Computed values

crystal	system	theory	WF [eV]
FeB-type titanium monosilicide	(001) surface, 10.0 Å thick film	GGA-PBE	4.08